TiVAl₂(110) surface (space group P4/mmm), 3.8 Å film / TM / density of states within about 0.2 eV of the Fermi level 0.624 states/eV per atom / spin polarisation near the Fermi level -23.19 % / largest spin moment on one atom 0.645 μB
YScCu (space group I4mm), neutral vacancy on the Sc sublattice (V_Sc), 27-atom cell, from the pure elements / PBEsol / formation energy 1.4 eV